{"compound": "La5GaTe8 (lanthanum gallium telluride)", "space_group": "I-4, No. 82", "system": "conduction electrons", "method": "HSE06 + spin-orbit coupling", "thermopower S with 1e+18 carriers/cm³ at 600 K [μV/K]": -531, "thermopower S with 1e+19 carriers/cm³ at 600 K [μV/K]": -338, "thermopower S with 1e+20 carriers/cm³ at 600 K [μV/K]": -181, "thermopower S with 1e+21 carriers/cm³ at 600 K [μV/K]": -106}
{"compound": "ZnC2S2O6F6 (zinc triflate)", "space_group": "R-3, No. 148", "system": "hole carriers", "method": "r²SCAN + spin-orbit coupling", "thermopower S with 1e+18 carriers/cm³ at 600 K [μV/K]": 786, "thermopower S with 1e+19 carriers/cm³ at 600 K [μV/K]": 588, "thermopower S with 1e+20 carriers/cm³ at 600 K [μV/K]": 389, "thermopower S with 1e+21 carriers/cm³ at 600 K [μV/K]": 188}
{"compound": "Sr3P14 (strontium phosphide)", "space_group": "P21/c, No. 14", "system": "hole carriers", "method": "r²SCAN + spin-orbit coupling", "thermopower S with 1e+18 carriers/cm³ at 600 K [μV/K]": 758, "thermopower S with 1e+19 carriers/cm³ at 600 K [μV/K]": 560, "thermopower S with 1e+20 carriers/cm³ at 600 K [μV/K]": 362, "thermopower S with 1e+21 carriers/cm³ at 600 K [μV/K]": 168}
{"compound": "RhIn3", "space_group": "P42/mnm", "system": "holes", "method": "r²SCAN + spin-orbit coupling", "remark": "The undoped crystal's own electrons and holes change the coefficient by 10 μV/K or more up to 10²¹ per cm³ at 300 K, up to 10²¹ at 600 K and up to 10²¹ at 900 K, and the second set's often at heavier doping and lower temperature too. Those values, of which some even have their sign reversed, hang on the overlap, and on giving electrons and holes the same relaxation time. HSE06 gives these bands no gap", "thermopower S with 1e+18 carriers/cm³ at 600 K [μV/K]": -7, "thermopower S with 1e+19 carriers/cm³ at 600 K [μV/K]": -7, "thermopower S with 1e+20 carriers/cm³ at 600 K [μV/K]": -7, "thermopower S with 1e+21 carriers/cm³ at 600 K [μV/K]": -14}